Calculated properties

| crystal | symmetry | theory | remark | hole mass (harmonic mean over directions) [m_e] |
|---|---|---|---|---|
| Hg1 Na2 Se4 Si1 | #121 | TASK | - | 0.958 |
| AlVO4 | F-43m | r²SCAN-L | doubtful | 1.882 |
| Cs1 Li1 S1 | #166 | mBEEF | doubtful | 2.716 |
| ordered GaAlTe<sub>1.5</sub>Se<sub>1.5</sub> | #8 | vdW-DF3-opt2 | - | 0.331 |